According to HSE06+D3, In4TeSeS2 (P1) has a mean atomic volume of 30 Å³ per atom.
According to r²SCAN, Br3Ca2Cl4Cs4I (Amm2) (+1% axial strain along [010] at fixed cross-section) has an electron band mass of 0.38 m_0.
At the r²SCAN level, AuCu3 (Pmm2) shows a reflectance (589 nm) of 68.88 %, an optical constant k at λ = 589 nm of 3.681 and an optical constant k at λ = 193 nm of 1.453.
At the GGA-PBEsol level, Ni3Pd (C2/m) (magnetic ordering: ferromagnetic) shows an enthalpy of formation of 0.1 eV/atom.